PBEsol run on γ-TiCu (P4/nmm), at 15 GPa finished: lattice constant a = 2.986 Å, lattice constant c = 5.694 Å, density = 7.290 g/cm³, mean distance to the nearest neighbour = 2.494 Å, shortest distance from Cu to its first shell of neighbours = 2.455 Å, longest distance from Cu to its first shell of neighbours = 2.653 Å [measured: TiCu (amorphous) at ambient pressure: density = 6.25 g/cm³; TiCu (γ, B11, P4/nmm) at ambient pressure: a = 3.107, c = 5.919 Å]
LDA run on CoNiAu2Sn4 (P2/m, monoclinic), +3% biaxial strain in the (100) plane, other dimensions held finished: density of states within about 0.2 eV of the Fermi level = 0.556 states/eV per atom
GW (G0W0 from PBE) run on Ga3P2As (P3m1), at 8 GPa finished: theoretical band gap = 1.73 eV
PET-OMat-S (machine-learned potential) run on MnCd2Al (Fm-3m, cubic) finished: volume = 18.5 Å³ per atom
PBEsol run on Y2AgO4 (I4/mmm, tetragonal), at 8 GPa finished: volume = 12.4 Å³ per atom
PBE run on Bi2Te2Se, isolated sheet (remark: doubtful) finished: ionization potential = 5.41 eV
SevenNet-l3i5 (machine-learned potential) run on NaBrF (I4/mmm) finished: formation energy = -1.78 eV per atom
PET-OMat-S (machine-learned potential) run on Ga7AsSb6 (R3m, rhombohedral) finished: volume = 29.1 Å³ per atom
PBE+D3(BJ) run on rock salt RbBr (Fm-3m, cubic), -3% uniaxial strain along [001], other dimensions held finished: mean electron effective mass = 0.37 electron masses
TPSS run on CsAlSTe (Pmm2) (remark: doubtful: the gap is so narrow that the bands may be crossed or inverted) finished: theoretical band gap = 0.09 eV
r2SCAN+D4 run on In2GaAsSb2 (P3m1, trigonal) finished: bulk modulus = 52 GPa
HSE06@PBE run on Lu2Se3 (R-3c, rhombohedral), on the lattice of Lu2S3 finished: theoretical band gap = 2.46 eV